Sr2CePaP4 (space group P2/m, no. 10) / r²SCAN+rVV10 / J_s 0.051 T / spin polarization at the Fermi level 70 %
ordered Hf0.5Zr0.5 (space group Pmma, no. 51) / r2SCAN / formation energy from the elements 0.01 eV atom⁻¹
VBr2 (vanadium dibromide) (space group R-3m, no. 166) / r²SCAN+U+rVV10 shifted to the HSE06 gap / refractive index at 589 nm (E ⊥ c) 2.03 / n_c(589 nm) 1.96
Ni2IrPt (space group P4/mmm) / r2SCAN / density of electronic states at ε_F 0.76 per eV per atom
Ca3PdAs2 (space group Pnma, no. 62) / r2SCAN / d_NN(Pd–As) 2.58 Å / d_NN(Ca–Pd) 2.90 Å
LiIrTl2H6 (space group P-3m1, no. 164) / HSE06 / theoretical band gap 2.47 eV
Cs3Tl3VBr8 (space group R-3m, no. 166) / r²SCAN+U+rVV10 / net magnetization 0.00 μ_B/atom
La4GaNTe (space group Cmcm, no. 63) / r²SCAN+rVV10 / Fermi-level DOS projected onto Te 5p orbitals (per eV per Te atom) 0.067
Ag2Cu(NO3)4 (space group P-1, no. 2) / r2SCAN / 2p-projected electron count per O site in the occupied bands 4.5 / oxygen 2p band centre (filled states only, valence band top at zero) -4.33 eV
Na2LiBe2F7 (space group P-421m, no. 113) / r2SCAN / avg. Bader vol. (Na) 8.7 Å3 / avg. Bader vol. (Li) 2.8 Å3 / avg. Bader vol. (Be) 1.3 Å3 / avg. Bader vol. (F) 16.2 Å3
La2Y3Sn4 (space group P21/c, no. 14) / r2SCAN / intraband plasma frequency 1.68 eV / rms band velocity at the Fermi level 2.51 ×10⁵ m/s / ρλ 46.5 ×10⁻¹⁶ Ω m² / ω_p,min 1.17 eV / maximum plasma frequency 2.04 eV / resistivity–mean free path product along the best axis 32.5 ×10⁻¹⁶ Ω m²
PbAl2Si2O8 feldspar / r2SCAN / C46 2.2 GPa
Zr3Ir2PdAl3 (space group P-62m, no. 189) / r2SCAN / ρ × λ (worst axis) 59.9 ×10⁻¹⁶ Ω m²
YTeCl (space group Pmmn) / r²SCAN+rVV10 / conduction-band effective mass along b 0.87 m₀ / effective electron mass in the a direction 1.0 m₀ / c-axis electron effective mass 1.7 m₀
LaZnInSe3 (space group Cmcm, no. 63) / r²SCAN+rVV10 / effective electron mass in the a direction 0.25 m₀ / conduction-band effective mass along b 0.53 m₀ / c-axis electron effective mass 0.73 m₀
Ba2MgHfS5 (space group Cmc21, no. 36) / r²SCAN+rVV10 / V/N 25.1 Å^3/atom
V5W2Cr (space group I4/mmm) / r2SCAN / d(log moment)/d(log volume) 6.62 / bulk modulus B 210 GPa
C13H8BrN3O (space group P-1, no. 2) / r²SCAN+rVV10 / 2p-projected electron count per C site in the occupied bands 2.6 / carbon 2p band centre (filled states only, valence band top at zero) -5.04 eV / 1s-projected electron count per H site in the occupied bands 0.7 / hydrogen 1s band centre (filled states only, valence band top at zero) -6.42 eV / 2p-projected electron count per O site in the occupied bands 4.6 / oxygen 2p band centre (filled states only, valence band top at zero) -3.40 eV
Ni2HfSn (space group P63/mmc, no. 194) / r2SCAN / unscreened Drude plasma energy 3.62 eV / minimum Drude plasma frequency over polarization directions 2.48 eV / lowest plasmon frequency 14.16 eV / absorptance averaged over the solar spectrum in the opaque limit 50 % / daylight transmittance of a 10 nm film 29 % / hyperbolic bandwidth 0.00 eV
Cs3GaGe2O7 (space group C2/c, no. 15) / r2SCAN / avg. Bader vol. (Cs) 35.6 Å3 / avg. Bader vol. (Ga) 8.6 Å3 / avg. Bader vol. (Ge) 8.0 Å3 / avg. Bader vol. (O) 17.6 Å3
CdSnP14 (space group Pnma) / r2SCAN / C44 19.4 GPa / C55 12.7 GPa / C66 6.8 GPa
BiCuO(AsO4) (space group P-1, no. 2) / r2SCAN / d_NN(As–O) 1.68 Å / d_NN(Cu–O) 1.94 Å / d_NN(Bi–O) 2.13 Å
LaAg6Si2 (space group P4/mmm, no. 123) / r2SCAN / ρ × λ (worst axis) 17.1 ×10⁻¹⁶ Ω m²
NaSrNpCl6 (space group P-31c, no. 163) / r²SCAN+U / d_NN(Np–Cl) 2.76 Å / d_NN(Sr–Cl) 2.89 Å / d_NN(Na–Cl) 2.90 Å
Sr3Ga2As4 (space group C2/c, no. 15) / r²SCAN+rVV10 / bulk modulus 50 GPa
Ba2BiScTi2O9 (space group Cmmm, no. 65) / r²SCAN shifted to the HSE06 gap with spin–orbit coupling / real part of the refractive index for E ∥ a at 589 nm 2.55 / refractive index along the b axis at 589 nm 2.58 / n_c(589 nm) 2.56
NiCu4Ga (space group C2/m, no. 12) / r2SCAN / V/N 11.7 Å^3/atom
Sr2Pd5As2 (space group P4/mmm, no. 123) / r2SCAN / V/N 20.0 Å^3/atom
Fe2CrGe (space group F-43m, no. 216) / r2SCAN / unscreened Drude plasma energy 2.38 eV / lowest plasmon frequency 18.72 eV / absorptance averaged over the solar spectrum in the opaque limit 47 % / daylight transmittance of a 10 nm film 24 % / mean imaginary part of the interband dielectric function from 800 to 2500 nm 27
AgAuTe4 (space group P2/c) / r²SCAN+rVV10 / colour parameter L* 79 / CIELAB red-green coordinate a* -3 / b* value 4 / chroma C* 5
Sc8Co2Sn (space group C2/m, no. 12) / r2SCAN / density of electronic states at ε_F 0.73 per eV per atom
Mg3Ni20P6 (space group Fm-3m) / r2SCAN / C11 296 GPa / C12 136 GPa / C44 68.2 GPa